HfCoNiSi2 (100) (I-4m2), 3.7 Å thick film | PBEsol | near-Fermi-level density of states (DOS, window half-width ≈ 0.2 eV): 0.578 states/eV per atom